| Compound | Symmetry | Method | Computed least direct gap [eV] |
|---|---|---|---|
| RbMn3O6 | Cmcm | r2SCAN | 0.67 |